DFT results

LaNa3O3 in Pm-3m, No. 221 / HSE / cell volume per atom 16.4 Å3/atom
SiSSe in Cc, No. 9 / HSE12s / theoretical band gap E_g 3.75 eV